| crystal | symmetry | method | result |
|---|---|---|---|
| HgS2Te2Zn3 | No. 160 | Stillinger-Weber (force field) | GH 27.19 GPa; Hill Young's modulus EH 73.90 GPa; elastic tensor component C11 144.1 GPa; elastic tensor component C12 77.02 GPa; elastic tensor component C13 61.62 GPa; elastic tensor component C33 109.7 GPa |
| CGa4O4 | No. 36 | DFT-PBEsol | GH 55.36 GPa; Hill Young's modulus EH 143.2 GPa; highest Gamma-point phonon wavenumber of the calculated cell 781.9 1/cm; Poisson's ratio from the Hill-averaged bulk and shear moduli 0.294; polycrystalline longitudinal elastic wave velocity vl 6.283 km/s; transverse sound velocity vt of the polycrystalline aggregate 3.395 km/s |
| CaAl2S4 (calcium thioaluminate) | No. 97 | DFT-PBEsol | GH 25.95 GPa; Hill Young's modulus EH 65.06 GPa; elastic tensor component C11 60.75 GPa; elastic tensor component C12 31.52 GPa; elastic tensor component C13 20.61 GPa |
| AsGe4Sb3Sr2 | No. 8 | DFT-PBEsol | GH 31.30 GPa; Hill Young's modulus EH 77.15 GPa; Poisson's ratio from the Hill-averaged bulk and shear moduli 0.232; polycrystalline longitudinal elastic wave velocity vl 3.971 km/s; transverse sound velocity vt of the polycrystalline aggregate 2.345 km/s; elastic Debye temperature θD 259.7 K |